Calculated properties

[derived from G0W0 from r²SCAN] Li2Cd3SiAs4 [P-42m, No. 111], start: r²SCAN: computed abs(E_g(G0W0) − 0.8 eV) = 0.17 eV
[derived from G0W0 from r²SCAN] Ge2As2Te5 [P-3m1]: computed abs(E_g(G0W0) − 0.8 eV) = 0.31 eV
[derived from G0W0 from r²SCAN] CdZnGe2As4 [I-4], start: r²SCAN: computed abs(E_g(G0W0) − 0.8 eV) = 0.18 eV
[derived from G0W0 from r²SCAN] TeSe2 [C2, No. 5], start: r²SCAN: computed abs(E_g(G0W0) − 0.8 eV) = 0.09 eV